vapor-phase conversion of SiCl3CH3 and Al(CH3)3 into SiCl2(CH3)2 and Al(CH3)2Cl by exchange of ligands
functional: transition-state theory with Eckart tunneling on PW6B95-D3(BJ)//ωB97X-D3(BJ)
remark: not checked against measurements
log10 k at 100 °C (high-pressure limit, k in cm³ molecule⁻¹ s⁻¹): -26.0
log10 k at 200 °C (high-pressure limit, k in cm³ molecule⁻¹ s⁻¹): -23.8
log10 k at 300 °C (high-pressure limit, k in cm³ molecule⁻¹ s⁻¹): -22.3
log10 k at 400 °C (high-pressure limit, k in cm³ molecule⁻¹ s⁻¹): -21.2

gas-phase ligand exchange MoO2F2 + (CH3)3CNH2 → MoO2((CH3)3CNH)F + HF
functional: transition-state theory with Eckart tunneling on PBE0-D3(BJ)//ωB97X-D3(BJ)
remark: the same calculation in ωB97M-V missed its lab check on rates
log10 k at 100 °C (high-pressure limit, k in cm³ molecule⁻¹ s⁻¹): -17.5
log10 k at 200 °C (high-pressure limit, k in cm³ molecule⁻¹ s⁻¹): -17.1
log10 k at 300 °C (high-pressure limit, k in cm³ molecule⁻¹ s⁻¹): -16.7
log10 k at 400 °C (high-pressure limit, k in cm³ molecule⁻¹ s⁻¹): -16.5

the gas-phase ligand exchange MoCp2Cl2 + Si2H6 → MoHCp2Cl + SiH3SiH2Cl
functional: transition-state theory with Eckart tunneling on r2SCAN-D4//ωB97X-D3(BJ)
remark: not checked against measurements
log10 k at 100 °C (high-pressure limit, k in cm³ molecule⁻¹ s⁻¹): -33.7
log10 k at 200 °C (high-pressure limit, k in cm³ molecule⁻¹ s⁻¹): -29.8
log10 k at 300 °C (high-pressure limit, k in cm³ molecule⁻¹ s⁻¹): -27.2
log10 k at 400 °C (high-pressure limit, k in cm³ molecule⁻¹ s⁻¹): -25.4

gas-phase reaction between Ti(CH3)Cl3 and SiH3 yielding Ti(CH3)Cl2 and SiH3Cl by abstraction
functional: transition-state theory with Eckart tunneling on r2SCAN-D4//ωB97X-D3(BJ)
remark: not checked against measurements; overstated, as the saddle lies below the reactants
log10 k at 100 °C (high-pressure limit, k in cm³ molecule⁻¹ s⁻¹): -13.2
log10 k at 200 °C (high-pressure limit, k in cm³ molecule⁻¹ s⁻¹): -13.3
log10 k at 300 °C (high-pressure limit, k in cm³ molecule⁻¹ s⁻¹): -13.3
log10 k at 400 °C (high-pressure limit, k in cm³ molecule⁻¹ s⁻¹): -13.3

addition reaction RuOF4 + SiH2Cl2 → Ru(SiH2ClO)ClF4 in the gas phase
functional: transition-state theory with Eckart tunneling on PBE0-D3(BJ)//ωB97X-D3(BJ)
remark: not checked against measurements; spin-contaminated; part of the path wasn't followed, so the barrier may be higher; needs a change of spin, so may be far slower; may be far slower at low pressure; a path in another spin may be far faster
decadic logarithm of the infinite-pressure rate coefficient in cm³ s⁻¹ molecule⁻¹ for the singlet route at 100 °C: -32.6
decadic logarithm of the infinite-pressure rate coefficient in cm³ s⁻¹ molecule⁻¹ for the singlet route at 200 °C: -28.7
decadic logarithm of the infinite-pressure rate coefficient in cm³ s⁻¹ molecule⁻¹ for the singlet route at 300 °C: -26.2
decadic logarithm of the infinite-pressure rate coefficient in cm³ s⁻¹ molecule⁻¹ for the singlet route at 400 °C: -24.4

the gas-phase protolysis Sn(CH3)3(OH) + H2O → Sn(CH3)2(OH)2 + CH4
functional: transition-state theory with Eckart tunneling on ωB97M-V//ωB97X-D3(BJ)
remark: this method missed its lab check on rates
log10 k at 100 °C (high-pressure limit, k in cm³ molecule⁻¹ s⁻¹): -31.7
log10 k at 200 °C (high-pressure limit, k in cm³ molecule⁻¹ s⁻¹): -28.0
log10 k at 300 °C (high-pressure limit, k in cm³ molecule⁻¹ s⁻¹): -25.5
log10 k at 400 °C (high-pressure limit, k in cm³ molecule⁻¹ s⁻¹): -23.7

Cl + SiCl(CH3)3 → HCl + SiCl(CH2)(CH3)2 (abstraction, gas phase)
functional: transition-state theory with Eckart tunneling on PBE0-D3(BJ)//ωB97X-D3(BJ)
log10 k at 100 °C (high-pressure limit, k in cm³ molecule⁻¹ s⁻¹): -9.4
log10 k at 200 °C (high-pressure limit, k in cm³ molecule⁻¹ s⁻¹): -9.5
log10 k at 300 °C (high-pressure limit, k in cm³ molecule⁻¹ s⁻¹): -9.6
log10 k at 400 °C (high-pressure limit, k in cm³ molecule⁻¹ s⁻¹): -9.8

gas-phase abstraction Mo((CH3)3CN)2Cl2 + SiH3 → Mo((CH3)3CN)2Cl + SiH3Cl
functional: transition-state theory with Eckart tunneling on ωB97M-V//ωB97X-D3(BJ)
remark: not checked against measurements; overstated, as the saddle lies below the reactants
log10 k at 100 °C (high-pressure limit, k in cm³ molecule⁻¹ s⁻¹): -9.4
log10 k at 200 °C (high-pressure limit, k in cm³ molecule⁻¹ s⁻¹): -9.6
log10 k at 300 °C (high-pressure limit, k in cm³ molecule⁻¹ s⁻¹): -10.2
log10 k at 400 °C (high-pressure limit, k in cm³ molecule⁻¹ s⁻¹): -10.6

the gas-phase silylation ScCl3 + Si2Cl6 → Sc(SiCl3)Cl2 + SiCl4
functional: transition-state theory with Eckart tunneling on ωB97M-V//ωB97X-D3(BJ)
remark: not checked against measurements
log10 k at 100 °C (high-pressure limit, k in cm³ molecule⁻¹ s⁻¹): -25.4
log10 k at 200 °C (high-pressure limit, k in cm³ molecule⁻¹ s⁻¹): -23.3
log10 k at 300 °C (high-pressure limit, k in cm³ molecule⁻¹ s⁻¹): -21.9
log10 k at 400 °C (high-pressure limit, k in cm³ molecule⁻¹ s⁻¹): -20.9

gas-phase reaction Ru(C2H5)Cp(CO)2 + SiH3NHSiH3 → Ru(N(SiH3)2)Cp(CO)2 + C2H6, second reactant: a molecular model of an imide bridge; surface modeled: silicon nitride
functional: transition-state theory with Eckart tunneling on r2SCAN-D4//ωB97X-D3(BJ)
remark: not checked against measurements; one step's saddle wasn't found in DFT
log10 k at 100 °C (high-pressure limit, k in cm³ molecule⁻¹ s⁻¹): -42.4
log10 k at 200 °C (high-pressure limit, k in cm³ molecule⁻¹ s⁻¹): -36.8
log10 k at 300 °C (high-pressure limit, k in cm³ molecule⁻¹ s⁻¹): -33.0
log10 k at 400 °C (high-pressure limit, k in cm³ molecule⁻¹ s⁻¹): -30.4

the gas-phase protolysis SiHCl2OCH3 + CH3OH → SiHCl(OCH3)2 + HCl
functional: transition-state theory with Eckart tunneling on PBE0-D3(BJ)//ωB97X-D3(BJ)
remark: the same calculation in ωB97M-V missed its lab check on rates; part of the path wasn't followed, so the barrier may be higher
log10 k at 100 °C (high-pressure limit, k in cm³ molecule⁻¹ s⁻¹): -21.6
log10 k at 200 °C (high-pressure limit, k in cm³ molecule⁻¹ s⁻¹): -20.1
log10 k at 300 °C (high-pressure limit, k in cm³ molecule⁻¹ s⁻¹): -19.2
log10 k at 400 °C (high-pressure limit, k in cm³ molecule⁻¹ s⁻¹): -18.5

vapor-phase conversion of TiHCl3 and SiH4 into TiH2Cl2 and SiH3Cl by exchange of ligands
functional: transition-state theory with Eckart tunneling on r2SCAN-D4//ωB97X-D3(BJ)
remark: not checked against measurements
log10 k at 100 °C (high-pressure limit, k in cm³ molecule⁻¹ s⁻¹): -27.1
log10 k at 200 °C (high-pressure limit, k in cm³ molecule⁻¹ s⁻¹): -24.2
log10 k at 300 °C (high-pressure limit, k in cm³ molecule⁻¹ s⁻¹): -22.3
log10 k at 400 °C (high-pressure limit, k in cm³ molecule⁻¹ s⁻¹): -21.0

gas-phase conversion of SiBr4 to SiBr3NHC(CH3)3 via protonolysis by (CH3)3CNH2 with release of HBr
functional: transition-state theory with Eckart tunneling on PW6B95-D3(BJ)//ωB97X-D3(BJ)
remark: the same calculation in ωB97M-V missed its lab check on rates
log10 k at 100 °C (high-pressure limit, k in cm³ molecule⁻¹ s⁻¹): -20.9
log10 k at 200 °C (high-pressure limit, k in cm³ molecule⁻¹ s⁻¹): -19.8
log10 k at 300 °C (high-pressure limit, k in cm³ molecule⁻¹ s⁻¹): -19.0
log10 k at 400 °C (high-pressure limit, k in cm³ molecule⁻¹ s⁻¹): -18.5

vapor-phase conversion of RuCl2(CO)3 and Al(CH3)3 into Ru(CH3)Cl(CO)3 and Al(CH3)2Cl by exchange of ligands
functional: transition-state theory with Eckart tunneling on ωB97M-V//ωB97X-D3(BJ) (ωB97X-V for some structures)
remark: not checked against measurements; in ωB97M-V at 300 °C it's limited by collisions, so only an upper bound; overstated, as the saddle lies below the reactants; the pair may be trapped as a complex
log10 k at 100 °C (high-pressure limit, k in cm³ molecule⁻¹ s⁻¹): -9.5
log10 k at 200 °C (high-pressure limit, k in cm³ molecule⁻¹ s⁻¹): -9.5
log10 k at 300 °C (high-pressure limit, k in cm³ molecule⁻¹ s⁻¹): -9.4
log10 k at 400 °C (high-pressure limit, k in cm³ molecule⁻¹ s⁻¹): -9.4

gas-phase protolysis Rh(EtCp)(chd) + HI → Rh(chd)I + EtCpH, EtCpH: 1-ethylcyclopentadiene, chd: 1,3-cyclohexadiene
functional: transition-state theory with Eckart tunneling on PBE0-D3(BJ)//ωB97X-D3(BJ)
remark: the same calculation in ωB97M-V missed its lab check on rates
log10 k at 100 °C (high-pressure limit, k in cm³ molecule⁻¹ s⁻¹): -18.9
log10 k at 200 °C (high-pressure limit, k in cm³ molecule⁻¹ s⁻¹): -17.8
log10 k at 300 °C (high-pressure limit, k in cm³ molecule⁻¹ s⁻¹): -17.1
log10 k at 400 °C (high-pressure limit, k in cm³ molecule⁻¹ s⁻¹): -16.6

vapor-phase conversion of Co(CH2CHCH2)(CO)3 and Al(C2H5)3 into Co(C2H5)(CO)3 and Al(CH2CHCH2)(C2H5)2 by exchange of ligands
functional: transition-state theory with Eckart tunneling on ωB97M-V//ωB97X-D3(BJ)
remark: not checked against measurements; a lower saddle may exist
log10 k at 100 °C (high-pressure limit, k in cm³ molecule⁻¹ s⁻¹): -24.3
log10 k at 200 °C (high-pressure limit, k in cm³ molecule⁻¹ s⁻¹): -22.7
log10 k at 300 °C (high-pressure limit, k in cm³ molecule⁻¹ s⁻¹): -21.6
log10 k at 400 °C (high-pressure limit, k in cm³ molecule⁻¹ s⁻¹): -20.7